Simulation summary

Formula  Symmetry  System  Functional  Remark  Result
Zr solute atom at the [1-10]-axis Σ11 symmetric tilt CSL boundary on the (113) plane of fcc Rh  -  Γ = 1/0.84 atoms/nm²  r2SCAN  not checked against measurements  surface segregation energy from a substitutional site in bulk Rh, solute at its most stable site on either fracture surface (negative if bound) -0.52 eV
OH-terminated α-cristobalite SiO₂(101) with 4.9 OH nm⁻² as single silanols  -  reaction O-Si(SiCl3)Cl(OH)* + H2O → O-Si(SiCl3)(OH)2* + HCl (co-reactant's ligand exchange; following O-H* + Si2Cl6 → O-Si(SiCl3)Cl2* + HCl and then O-Si(SiCl3)Cl2* + H2O → O-Si(SiCl3)Cl(OH)* + HCl; the grafted Si is bonded to one O of the surface; SiCl3 = trichlorosilyl), simulation cell of area 1.63 nm²  RPBE//r2SCAN+rVV10  r2SCAN+rVV10 missed its lab check on barriers; a higher saddle may lie on the way; a lower path may exist  activation energy Ea measured from the adsorbed state 1.28 eV; transition-state energy relative to the separated reactants 0.85 eV; reverse barrier from the adsorbed products 1.16 eV
a Si dangling bond (backed by two Si and one O) with added H near the interface of SiO2 on Si0.75Ge0.25(001) strained to Si  -  0.8 Å into the Si0.75Ge0.25 from interface 2  r2SCAN  one site in one model; this method missed its lab check  silicon-hydrogen bond length, charge state 0 1.465 Å; harmonic Si-H stretching-mode wavenumber (q = 0) 2342 cm-1; Si-H stretch wavenumber with anharmonic correction, charge 0 2285 cm-1; harmonic ν(Si-D) at q = 0 1685 cm-1; anharmonic Si-D LVM wavenumber, q = 0 1655 cm-1
wurtzite-structure GaN with 8.33% of its cation sites occupied by In  -  (0001) layer, 0% biaxial strain, one quasi-random Ga₄₄In₄N₄₈ structure, lowest polarization-inversion path found with no constraint on the path, 48 formula units  LDA  not checked against measurements  ferroelectric switching barrier 120.1 meV per formula unit
Al3Sc  Pm-3m  interstitial C next to a vacancy of Sc  r2SCAN + defect scattering theory  not checked against measurements; probably only metastable against splitting into two defects  dρ_0/dc (c → 0) 21.4 μΩ cm per at.%
HfZrO4  Pc  Si on Hf's site next to a vacancy of O, polar orthorhombic phase, Hf and Zr in alternate (001) planes, charge -1, spin 1/2, on the O site with 2 Hf and 1 Zr at a mean 2.11 Å, about C1 symmetry, nucleus: Zr with 7 O at 2.09 to 2.29 Å, 3.12 Å from the atom with the most spin  HSE06  the isotropic part lacks core polarization  ⁹¹Zr anisotropic hyperfine coupling constant b (A∥ = a + 2b) -3.93 MHz
bixbyite yttrium oxide  -  aluminum-for-yttrium substitution next to a nitrogen-for-oxygen substitution, charge 0, spin 1/2, on the Y site with 6 O at a mean 2.28 Å, about C1 symmetry, nucleus: O with 3 Y at 2.17 to 2.20 Å, 2.83 Å from the atom with the most spin  HSE06  -  ¹⁷O A_iso -12.6 MHz; axial component of the ¹⁷O hyperfine tensor, (A∥ − A_iso)/2 -7.73 MHz; CQ(¹⁷O) 0.75 MHz; quadrupole asymmetry parameter 0.81; net spin within the atom's Voronoi cell 0.046 electrons; net s-electron spin within the atom's projector augmented-wave sphere 0.002 electrons
ZrSiO4  I41/amd  Au on Zr's site  r2SCAN with HSE06 band edges  -  minimum stable charge q_min -3 e